DFT results

formula, space group, method, electron-phonon resistivity ρe-ph at room temperature [μΩ-cm], phonon-limited electron mean free path at room temperature [nm]
orthorhombic Ni4PdPt, "Amm2, #38", "phonons alone in PBEsol, with the spins held in order, at 300 K", 4.21, 39.6